DFT results

formula; case; functional; remark; quadrupole coupling C_Q of ¹⁷O [MHz]
a-InGaZnO4 (cooling rate 3 K/ps); "O atom (bonded to 2 In and 1 Ga; 2.42 Å from the defect) at interstitial H (charge +1; as a hydroxyl; nearest metals In at 2.5 Å, In at 2.7 Å, In at 2.7 Å, Zn at 2.7 Å and Ga at 2.7 Å)"; HSE06 on r2SCAN geometries; "such values missed their lab check; a learned potential made the glass"; 5.28